First-principles data

Q: What does r2SCAN+rVV10 give for Li2CdSnSe4 (I-42m, #121)?
A: The ΔE_f is -0.91 eV atom⁻¹.

Task: estimate the r2SCAN result for TiCu2Ga7 (I4/mmm, #139).
Answer: ΔE_f -0.17 eV atom⁻¹

Q: What does r2SCAN give for Ag3As2O6 (P63/mcm)?
A: The ΔE_f is -0.81 eV atom⁻¹.

Q: What does r2SCAN+rVV10 give for LuScSb2 (I41/amd, #141)?
A: The ΔE_f is -1.16 eV atom⁻¹.

Task: estimate the PBEsol result for Pr4N2F (R-3m, #166).
Answer: ΔE_f -1.54 eV atom⁻¹

Q: What does r2SCAN give for TaReSi4 (P6422)?
A: The ΔE_f is -0.34 eV atom⁻¹.

Q: What does r2SCAN give for Cs2NaYH6 (Fm-3m, #225)?
A: The ΔE_f is -0.38 eV atom⁻¹.

Q: What does r2SCAN give for MgCdZnAs2 (P42/nmc, #137)?
A: The ΔE_f is -0.38 eV atom⁻¹.

Task: estimate the r2SCAN result for MnReO5 (P-1, #2).
Answer: ΔE_f -1.81 eV atom⁻¹

Q: What does r2SCAN give for CdCoO2 (R-3m, #166)?
A: The ΔE_f is -1.10 eV atom⁻¹.

Q: What does r2SCANh give for Mg8Nb7O23(SO4)N (Pm)?
A: The ΔE_f is -2.73 eV atom⁻¹.

Task: estimate the r2SCAN+rVV10 result for Cs2AuI5 (I4mm, #107).
Answer: ΔE_f -0.94 eV atom⁻¹

Task: estimate the r2SCAN result for La2Pt8As (Amm2, #38).
Answer: ΔE_f -0.95 eV atom⁻¹

Q: What does LDA give for Hf12PbGe4C6Bi (P-6, #174)?
A: The ΔE_f is -0.83 eV atom⁻¹.

Q: What does r2SCAN give for Ti4C3As (P63/mmc, #194)?
A: The ΔE_f is -1.00 eV atom⁻¹.

Q: What does PBEsol give for Cr3Pt2N2 (P-3m1, #164)?
A: The ΔE_f is -0.54 eV atom⁻¹.